Computed values

Compound, System, Functional, Remark, Result
α-cristobalite SiO2(101) surface with 4.9 single silanol groups per nm², "surface Si atom (bonded to 3 O, and to C of the adsorbate; 1.7 Å below the adsorbate-free surface's top heavy atom) beside reacted C2F4 (turned into C2HF4O (with OH from the slab, on Si)), coverage 0.61 per nm²", r2SCAN+rVV10, other products may be lower, interatomic distance between bonded Si and O atoms 1.61 Å; distance from surface Si to the bonded C atom of the adsorbate 1.93 Å
"OH/H-terminated Si(100)-(2×1) (one of each per dimer, all OH on the same side of the dimer row)", "surface Si atom (bonded to O and 2 Si, and to Cl of the adsorbate; 1.5 Å below the adsorbate-free surface's top heavy atom) beside reacted Cl2 (split into 2 × Cl (on Si)), coverage 0.85 per nm²", r2SCAN+rVV10, other products may be lower, interatomic distance between bonded Si and O atoms 1.65 Å; min. Si-Si bond distance 2.33 Å; Si-Si bond length (max) 2.35 Å; distance from surface Si to the bonded Cl atom of the adsorbate 2.08 Å
"Si0.5Ge0.5(100), with OH on each dimer's Si and H on its Ge, on alternate sides of the row", "surface Si atom (bonded to O, Si and Ge, and to O of the adsorbate; 1.4 Å below the adsorbate-free surface's top heavy atom) beside reacted acetic acid (inserted into a surface Ge-Si bond), coverage 0.82 per nm²", r2SCAN+rVV10, one random arrangement of the alloy; other products may be lower, interatomic distance between bonded Si and O atoms 1.65 Å; r(Si-Si) 2.35 Å; interatomic distance between bonded Si and Ge atoms 2.40 Å; distance from surface Si to the bonded O atom of the adsorbate 1.66 Å
baddeleyite-type HfO2, "(Cu(i)–Si(Hf)) defect complex, charge +3, C1 symmetry", HSE06 at r2SCAN's lattice, -, minimum Si-O bond distance at the defect site 1.652 Å